hydroxylated m-HfO2(001) slab with 7.6 bridge-bonded OH per nm² of surface, surface Hf atom (bonded to 6 O, and to Cl of the adsorbate; 1.1 Å below the adsorbate-free surface's top heavy atom) beside intact adsorbed MoO2Cl2, coverage 0.95 per nm²
functional: r²SCAN+rVV10
Hf-O bond length (min): 1.95 Å
largest bond length d(Hf–O): 2.24 Å
Hf(surface)-Cl(adsorbate) bond distance: 2.93 Å